Calculated properties

DFT-LDA gives ScBa2BiO6 (P4/mmm, no. 123) (P4/mmm configuration, 67% heteroatomic pairs) (remark: doubtful: it includes the strain energy of another functional's geometry) an E_rel (reference: P4/mmm ordering, 33% unlike pairs) of -26.95 meV per atom. SevenNet-l3i5 (machine-learned potential) predicts that BaSrHf2O6 (P4/mmm, no. 123) (P4/mmm configuration, 67% heteroatomic pairs) has an E_rel (reference: P4/mmm ordering, 33% unlike pairs) of 2.180 meV per atom. BLYP predicts that KLaTi2O6 (P4/mmm, no. 123) (P4/mmm configuration, 67% heteroatomic pairs) has an E_rel (reference: P4/mmm ordering, 33% unlike pairs) of 18.44 meV per atom. r2SCAN+D4 predicts that Mg6AuAg (I4/mmm) (remark: doubtful: it includes the strain energy of another functional's geometry) has an E_rel (reference: P4/mmm ordering, 33% unlike pairs) of 3.790 meV per atom. GGA-PBE gives BST50 (Fm-3m, no. 225) (remark: doubtful: it includes the strain energy of another functional's geometry) an E_rel (reference: P4/mmm ordering, 33% unlike pairs) of 6.680 meV per atom.